Task: estimate the r²SCAN+rVV10 result for BaTiO₃ perovskite, 4 Ba replaced by K and 4 Ti replaced by Nb, 8 formula units (one SQS realization, σ = 0, space group Cc) (remark: not checked against measurements).
Answer: average Ba bond length 2.821 Å, minimum bond length around Ba 2.740 Å, effective number of neighbours coordinating barium 11.9, largest deviation of Ba from its ideal lattice site 0.09 Å, average K bond length 2.842 Å and minimum bond length around K 2.744 Å

Q: What does r²SCAN+rVV10 give for polar orthorhombic (Pca21) Hf0.5Zr0.5O2 with Ba on 3.12% of the cation sites and compensating vacancies on 1.56% of the O sites ((001) film at +1% biaxial strain, one quasi-random Zr16Hf15BaO63 cell)?
A: The average bond length of Ba is 2.605 Å.

Q: What does r²SCAN+rVV10 give for a periodic (110) heterostructure of alternating BaTiO₃ and BaZrO₃ perovskite layers (period: 1 + 1 cation planes, stress: zero, space group: P4mm) (remark: not checked against measurements)?
A: The average Ba bond length is 2.899 Å, the minimum bond length around Ba is 2.861 Å, the effective number of neighbours coordinating barium is 11.9, the largest deviation of Ba from its ideal lattice site is 0.09 Å, the average Zr bond length is 2.097 Å and the minimum bond length around Zr is 2.074 Å.